Simulation summary

NiFeSi2O6 [R-3] was studied in DFT-PBE, where its atomic volume equals 11 Å3/atom. Within DFT-PBE, PbHgCdSe3 [P-6] is found to have a density of states within about 0.2 eV of the Fermi energy of 0.638 states/eV per atom. WSnSeTe3 [P3m1] (1 GPa) was studied in rev-vdW-DF2, where its a-axis lattice constant equals 3.586 Å, its c-axis lattice parameter equals 14.28 Å, its density equals 7.984 g/cm^3, its average distance from each atom to its closest neighbor equals 2.813 Å, its min. Sn–1NN distance equals 2.694 Å and its longest Sn bond length in the first coordination shell equals 2.694 Å. SiGa [F-43m] was studied in SCAN, where its density of states within about 0.2 eV of the Fermi energy equals 0.562 states/eV per atom and its mean carrier speed at the Fermi energy equals 7.950 10⁵ m/s. Within WC, AlSc2N3 [I4/mmm] (+2.4% biaxial strain parallel to (110), zero out-of-plane strain) is found to have a calculated electronic band gap of 0.3 eV. Within DFT-PBEsol, a sheet of InS (+0.8% uniaxial strain in its plane, at right angles to a shortest lattice vector) is found to have an effective mass of electrons of 0.24 m0. Hg4S3Se [Pm] was studied in DFT-r2SCAN, where its density equals 7.503 g/cm^3, its average distance from each atom to its closest neighbor equals 2.582 Å, its a-axis lattice constant equals 6.938 Å, its cell length b equals 4.238 Å, its c-axis lattice parameter equals 7.357 Å and its conventional unit cell angle β equals 90.03 degrees. Ni3Pd3GeSi2 [P-6] (+1.5% isotropic strain within the (0001) plane) was studied in SevenNet-l3i5 (machine-learned potential), where its energy relative to the unstrained structure equals 2.387 meV per atom and its average in-plane stress (tensile positive) equals 1.890 GPa. Within HSE06+D3(BJ), Mg4HfSnO8 [C2/m] is found to have a calculated minimum direct band gap of 4.867 eV. Within SCAN, InTlAsBr [Fmmm] is found to have a calculated electronic band gap of 0.0 eV. TiSn2PtS8 [P2/m] (-2.25% uniaxial strain along [100], other dimensions held) was studied in PBE+D3(BJ), where its density of states within about 0.4 eV of the Fermi energy equals 0.160 states/eV per atom, its energy relative to the unstrained structure equals 5.283 meV per atom and its σ (uniaxial, tension positive) equals -3.424 GPa. Within revTPSS, cubic diamond (carbon) is found to have a Poisson's ratio from the Hill-averaged bulk and shear moduli of 0.077, an empirical-model Hv of 78.57 GPa, a longitudinal sound speed in the polycrystalline material of 17.92 km/s, a transverse acoustic velocity vT in polycrystalline form of 12.13 km/s and a Debye temperature from elastic constants of 2214 K. In the lab, C (Fd-3m) shows a Poisson's ratio of 0.07 (diamond, indenter), a Vickers hardness of 10000 kgf/mm², or 98.067 GPa (diamond), a longitudinal speed of sound of 18000 m/s (diamond), a transverse speed of sound of 12.8 km/s (diamond) and a Debye temperature of 2200 K (diamond, approximate). AlInBN3 [P3m1] was studied in revTPSS, where its calculated electronic band gap equals 0.8 eV. Within DFT-PBEsol, Sn2Re5ScC2 [I4/mmm] is found to have a minimum optical phonon frequency ω_min at the Γ point (imaginary modes negative) of -137.6 1/cm. Within GFN1-xTB (tight binding), Ga4P3Sb [Amm2] (on the lattice of In4P3Sb) is found to have a bulk modulus of 28 GPa. Within PET-OMat-S (machine-learned potential), NiCoFe [I4mm] is found to have an elastic constant C44 of 83.64 GPa, a Poisson's ratio from the Hill-averaged bulk and shear moduli of 0.351, a longitudinal sound speed in the polycrystalline material of 5.321 km/s, a transverse acoustic velocity vT in polycrystalline form of 2.547 km/s and a Debye temperature from elastic constants of 382.0 K. In the lab, NiCoFe (Fm-3m) shows a Poisson's ratio of 0.35 (polycrystal).